Computed values

amorphous InGaZnO4, Zn atom (with a share of the trapped electrons; neighbours O at 1.98 and 2.19 Å; H at 1.70 Å; nearest metal Ga at 2.51 Å; 1.42 Å from the defect) at an O vacancy with one H 2.1 Å away (charge -1; as H on metal; the missing O was bonded to 1 Ga and 2 Zn; the metals nearest to the vacant site are Zn at 1.4 Å, Ga at 1.6 Å, Zn at 2.8 Å, Zn at 3.4 Å and Zn at 3.6 Å) / DFT (r2SCAN) (remark: such values missed their lab check; a learned potential made the glass; metals trap two of the electrons, and in HSE06 such forms are almost never as stable as charge +1; the sign means little, as η is near 1) / ⁶⁷Zn C_Q: 21.5 MHz / electric-field-gradient (EFG) asymmetry η: 0.98
amorphous Ga-Zn oxide (Ga:Zn = 1:5), Zn atom (bonded to 4 O; 3.31 Å from the defect) at an O vacancy holding one H (charge -1; as H on metal; the missing O was bonded to 1 Ga and 3 Zn; nearest metals Ga at 1.7 Å, Zn at 1.8 Å, Zn at 2.3 Å, Zn at 2.6 Å and Zn at 3.1 Å) / LAK on r²SCAN geometries (remark: such values missed their lab check; a learned potential made the glass; it may ionize in a larger cell; metals trap two of the electrons, and in HSE06 such forms are almost never as stable as charge +1) / ⁶⁷Zn C_Q: 15.1 MHz
amorphous GaZnO_x (Ga/Zn = 1/1), Zn atom (bonded to 4 O at 1.95 to 2.05 Å) (the lower in coupling of 2 such), no defects, quench #5 / HSE06 on r²SCAN geometries (remark: such values missed their lab check; a learned potential made the glass) / ⁶⁷Zn C_Q: 14.2 MHz
amorphous indium gallium zinc oxide with an atomic ratio of In:Ga:Zn = 5:1:6, Zn atom (bonded to 4 O; 2.78 Å from the defect) at an O vacancy (charge +2; the missing O was bonded to 1 In and 2 Zn; nearest metals In at 2.2 Å, Zn at 2.7 Å, Zn at 2.8 Å, Zn at 2.8 Å and Zn at 3.0 Å) / DFT (r2SCAN) (remark: such values missed their lab check; a learned potential made the glass; includes a lasting rearrangement of the glass) / ⁶⁷Zn C_Q: -42.8 MHz / electric-field-gradient (EFG) asymmetry η: 0.47
amorphous GaZnO_x (Ga/Zn = 1/2), Zn atom (bonded to 4 O; 3.71 Å from the defect) at an O vacancy holding one H (charge -1; as H on metal; the missing O was bonded to 1 Ga and 3 Zn; nearest metals Zn at 1.7 Å, Ga at 1.9 Å, Zn at 1.9 Å, Zn at 2.0 Å and Zn at 3.5 Å) / LAK on r²SCAN geometries (remark: such values missed their lab check; a learned potential made the glass; it may ionize in a larger cell; metals trap two of the electrons, and in HSE06 such forms are almost never as stable as charge +1) / ⁶⁷Zn C_Q: 19.5 MHz
amorphous In-Ga-Zn oxide (In:Ga:Zn = 1:1:4), Zn atom (bonded to 4 O at 1.95 to 2.03 Å), defect-free, quenched sample 6 / HSE06 on r²SCAN geometries (remark: such values missed their lab check; a learned potential made the glass) / ⁶⁷Zn C_Q: -6.1 MHz
amorphous InZnO_x (In/Zn = 1/5), Zn atom (bonded to 4 O; 2.66 Å from the defect) at an O vacancy holding one H (charge -1; as H on metal; the missing O was bonded to 2 In and 2 Zn; nearest metals Zn at 1.8 Å, In at 2.3 Å, In at 2.4 Å, Zn at 2.7 Å and Zn at 3.6 Å) / DFT (r2SCAN) (remark: such values missed their lab check; a learned potential made the glass; it may ionize in a larger cell; metals trap two of the electrons, and in HSE06 such forms are almost never as stable as charge +1; the sign means little, as η is near 1) / ⁶⁷Zn C_Q: 27.6 MHz / electric-field-gradient (EFG) asymmetry η: 0.90
amorphous In-Zn oxide (In:Zn = 1:2), Zn atom (bonded to 5 O; 2.09 Å from the defect) at an O vacancy (charge +2; the missing O was bonded to 1 In and 3 Zn; nearest metals Zn at 2.0 Å, Zn at 2.1 Å, Zn at 2.5 Å, In at 2.8 Å and In at 2.9 Å) / LAK on r²SCAN geometries (remark: such values missed their lab check; a learned potential made the glass; includes a lasting rearrangement of the glass) / ⁶⁷Zn C_Q: 17.7 MHz
amorphous InZnO_x (In/Zn = 1/1), Zn atom (bonded to 4 O; 3.28 Å from the defect) at an O vacancy with one H 4.1 Å away (charge -1; as H on metal; the missing O was bonded to 2 In and 2 Zn; the metals nearest to the vacant site are Zn at 1.6 Å, In at 1.8 Å, In at 2.5 Å, In at 3.1 Å and Zn at 3.3 Å) / LAK on r²SCAN geometries (remark: such values missed their lab check; a learned potential made the glass; metals trap two of the electrons, and in HSE06 such forms are almost never as stable as charge +1) / ⁶⁷Zn C_Q: 32.2 MHz
amorphous indium gallium zinc oxide with an atomic ratio of In:Ga:Zn = 1:3:6, Zn atom (with a share of the trapped electrons; neighbours O at 1.95, 2.15 and 2.17 Å; nearest metal Zn at 2.40 Å; 1.77 Å from the defect) at an O vacancy holding one H (charge -1; as H on metal; the missing O was bonded to 4 Zn; nearest metals Zn at 1.6 Å, Zn at 1.8 Å, Zn at 1.8 Å, Zn at 2.3 Å and Zn at 3.1 Å) / DFT (r2SCAN) (remark: such values missed their lab check; a learned potential made the glass; metals trap two of the electrons, and in HSE06 such forms are almost never as stable as charge +1) / ⁶⁷Zn C_Q: -21.3 MHz / electric-field-gradient (EFG) asymmetry η: 0.72
amorphous indium gallium zinc oxide with an atomic ratio of In:Ga:Zn = 2:1:3, Zn atom (bonded to 4 O at 1.90 to 2.02 Å) (the lower in coupling of 2 such), no defects, quench #3 / DFT (r2SCAN) (remark: such values missed their lab check; a learned potential made the glass) / ⁶⁷Zn C_Q: -19.4 MHz / electric-field-gradient (EFG) asymmetry η: 0.81
amorphous GaZnO_x (Ga/Zn = 2/1), Zn atom (bonded to 5 O at 1.92 to 2.26 Å), no defects, quench #6 / HSE06 on r²SCAN geometries (remark: such values missed their lab check; a learned potential made the glass) / ⁶⁷Zn C_Q: -23.6 MHz
amorphous InZnO_x (In/Zn = 1/3), Zn atom (bonded to 5 O at 2.02 to 2.13 Å), no defects, quench #5 / DFT (r2SCAN) (remark: such values missed their lab check; a learned potential made the glass; the sign means little, as η is near 1) / ⁶⁷Zn C_Q: 5.0 MHz / electric-field-gradient (EFG) asymmetry η: 0.93
amorphous InZnO_x (In/Zn = 2/1), Zn atom (bonded to 4 O; 3.84 Å from the defect) at an O vacancy with one H 2.8 Å away (charge -1; as H on metal; the missing O was bonded to 3 In; the metals nearest to the vacant site are In at 1.4 Å, Zn at 2.0 Å, Zn at 2.4 Å, In at 2.5 Å and Zn at 3.2 Å) / LAK on r²SCAN geometries (remark: such values missed their lab check; a learned potential made the glass; the structure isn't a minimum in HSE06; it may ionize in a larger cell; metals trap two of the electrons, and in HSE06 such forms are almost never as stable as charge +1) / ⁶⁷Zn C_Q: 18.1 MHz